According to HSE06 on r2SCAN geometries, an O atom (neighbours Ga at 1.91 Å (which has 4 O), Zn at 2.05 Å (4 O), Zn at 2.09 Å (4 O), In at 2.22 Å (4 O); 3.13 Å from the defect) at an O vacancy (charge +1; the missing O was bonded to 2 In and 1 Ga; nearest metals Ga at 1.7 Å, In at 2.1 Å, In at 2.4 Å, Ga at 3.4 Å and Zn at 3.5 Å) in a-In–Ga–Zn–O with cation ratio In:Ga:Zn = 3:1:2 (remark: not checked against measurements; a learned potential made the glass; this form is never the stable one in HSE06) has an isotropic hyperfine interaction constant of the ¹⁷O nucleus of -53.9 MHz, a ¹⁷O hyperfine principal value (smallest in magnitude) of -45.4 MHz, an intermediate-magnitude principal component of the oxygen-17 hyperfine interaction of -45.7 MHz and a ¹⁷O hyperfine tensor eigenvalue of greatest magnitude of -70.5 MHz.

According to scalar-relativistic PBE0, the Kr + Cd system (two neutral atoms in free space) (lowest-energy state found, with respect to the isolated atoms) (remark: not checked against measurements) has a V(r = 2.2 Å) of 2.819 eV, a V(r = 2.4 Å) of 1.579 eV, a V(r = 2.6 Å) of 0.897 eV, a V(r = 2.8 Å) of 0.510 eV, a V(r = 3 Å) of 0.286 eV and a V(r = 3.25 Å) of 0.133 eV.

At the HISS level, the point defect N_O in monoclinic HfO2 (O site, CN = 4 (Hf), d_avg = 2.20 Å, M = 1 μB (q = 0), 0 μB (q = -1), metastable at q = 0) (remark: one charge is never the lowest (negative U); such barriers missed their lab check, and real ones can be far lower) shows a classical e⁻ capture barrier (CCD curve crossing, q_initial = 0) of 1.66 eV and an E_b (Marcus), electron capture, q = 0 of 1.82 eV.

According to optB88-vdW//r2SCAN+rVV10, the reaction Si-H* + Ge2H6 → Si-GeH2(GeH3)* + H2 on H-capped silicon (100)-(2×1) surface, one H on each atom of the dimers (1.18 nm² surface unit cell) (remark: r2SCAN+rVV10 missed its lab check on barriers) has an activation energy E_a referenced to the adsorbed state of 2.16 eV and an apparent barrier (transition state vs. separated reactants) of 1.70 eV.

According to ωB97M-V//ωB97X-D3(BJ), the gas-phase dissociative electron attachment e⁻ + WOCl4(NCMe) → WCl4(NCMe)⁻ + O (NCMe: acetonitrile) (remark: not checked against measurements) has an E_th (thermochemical, 0 K) of 3.61 eV.

According to PBEsol ΔSCF on r2SCAN+rVV10 geometries, an N atom (in C16H41HfN4; bonded to H, 2 C and Hf; donating an H bond to O) of reacted Hf(NEt2)4 (turned into C16H41HfN4 (with H from the slab, on O)) on hydroxylated α-cristobalite SiO2(101) (single silanols, 4.9 OH/nm²) (surface coverage 0.61 nm⁻²) (remark: its lab check passed, but had no case like this; other products may be lower) has an E_B(N 1s) (adsorbate-free surface E_vac = 0, calibrated to one experimental line) of 404.79 eV.

At the HSE06 on r2SCAN geometries level, an O atom (bonded to 4 Zn; 2.79 Å from the defect) at an O vacancy holding two H (charge 0; as two H on metals; the missing O was bonded to 2 Ga and 1 Zn; nearest metals Ga at 1.7 Å, Zn at 1.9 Å, Ga at 2.9 Å, Zn at 3.4 Å and Zn at 3.6 Å) in a-GaZnO (Ga:Zn = 1:5) (remark: such values missed their lab check; a learned potential made the glass; includes a lasting rearrangement of the glass) shows an electric quadrupole coupling constant C_Q of the O-17 nucleus of -1.56 MHz.

According to ωB97M-V//r2SCAN+rVV10, hexafluoroacetylacetone (enol) adsorbed on bare anatase TiO2(101) (coverage 0.86 per nm², reacted: split into C5HO2F6 (on Ti) and H (on O), 1 O-H bond opened) (remark: not checked against measurements; other products may be lower) has an adsorption energy of the reacted state relative to the gas-phase molecule (negative if exothermic) of -1.57 eV.